CuCdInS3 (space group Cm) by DFT (LDA) → shear modulus (Hill average) 23.43 GPa, Young's modulus (Hill average) 64.08 GPa, Poisson's ratio (Hill average) 0.367, longitudinal speed of sound in a polycrystal 4.733 km/s, transverse speed of sound in a polycrystal 2.167 km/s
B2PAs (space group P-4m2), (100) biaxial strain, ε = -1.5% by GFN1-xTB (tight binding) (remark: without LO-TO splitting) → highest zone-center phonon frequency 771 cm⁻¹
Na2Ag2Br3I (space group P4/mmm) by DFT-r2SCAN → hole mass (harmonic mean over directions) 0.485 m_e, highest zone-centre vibration of the computed cell 201.4 cm⁻¹
Cs3TeO4Cl (space group P-43m) by DFT-r2SCAN → mean electron effective mass 0.69 electron masses
Ag2Al2STeSe2 (space group C2), +1% (001) biaxial strain, out-of-plane dimension fixed by DFT-PBEsol → energy relative to the unstrained cell 1.985 meV/atom, mean in-plane stress, positive in tension 1.275 GPa
HfPd5 (space group Cmmm) by DFT-r2SCAN → density 12.64 g/cm³, mean distance to the nearest neighbour 2.773 Å, lattice constant a 3.997 Å, lattice constant b 11.70 Å, lattice constant c 3.991 Å, mean distance from the Hf site to its 12 nearest neighbours 2.793 Å
TaV2Ga (space group P4/mmm) by WC → volume 14.7 Å³ per atom
Sr2SiF8 (space group C2/m) by PBEsol+D3 → calculated band gap 6.64 eV